DFT results

orthorhombic Ag2CuPS4 in Aem2 | r2SCAN | formation energy: -0.31 eV per atom
trigonal VSn2PtSe8 in P3m1 | HSEsol | net magnetic moment μ: 0.09 μB per atom
tetragonal RhPdNi2Ge2 in P4mm | MACE-MPA-0 (machine-learned potential) | lowest zone-center optical phonon frequency (negative if imaginary): 93.03 cm^-1
tetragonal NbCrN in P4/nmm, under biaxial strain of +0.8% in the (100) plane | r2SCAN | density of states within about 0.2 eV of the Fermi energy: 0.366 states/eV per atom | strain energy: 2.345 meV atom⁻¹ | half-trace of the in-plane stress tensor (compression negative): 4.297 GPa